Simulation summary

Calculations on benzotriazole adsorbed on Mo(110), with half a layer of O in threefold hollows (2×1) (molecular adsorption, coverage 0.89 nm⁻²) with rev-vdW-DF2 yield a shortest bond from adsorbate N to surface Mo of 2.11 Å.